Mo(110) surface alloy with 25 at.% Ti in the outermost layer by r2SCAN+rVV10 (remark: the added element's arrangement is assumed) → d-band centre of top-layer Mo with respect to E_F -0.05 eV, d-band centre of top-layer Ti with respect to E_F 1.22 eV